Simulation summary

According to DFT-LDA, a neutral Zn-on-Pd antisite in PdZn in R-3m (32-atom cell, Pd-rich) (remark: doubtful) has a formation energy E_f of 1.31 eV.

At the r2SCAN meta-GGA level, F incorporated on the O sublattice (next to 3 Mg and 1 Zn) in MgZn2O3 in P3m1 (substitution level 1/12) shows a ΔE_sub of 0.62 eV.

At the GGA-PBEsol level, a neutral vacancy on the Al sublattice (next to 1 Al and 3 Se) in a sheet of ordered AlSe0.5S0.5 (cell size N_atoms = 36) (remark: doubtful: the moment doesn't fit the electron count, so bands are partly filled on this k-mesh) shows a total spin moment ms of the cell of 0.805 μB and a maximum spin magnetic moment on a single atom of 0.038 μB.

According to GGA-PBE, a substitutional Pb atom in Mo (6.25% Pb-doped) has a length of lattice vector a of 3.191 angstrom, an average of the 8 shortest interatomic distances from the doping site of 2.838 angstrom and a relative change in volume per atom of 2.826 %.